{"formula": "Pb2Sn2MgCdSe6", "sg": "C2", "xc": "DFT-HSE06", "ΔH_mix relative to PbSnCdSe3 (Imm2) and PbSnMgSe3 (Imm2) [meV per atom]": -0.671}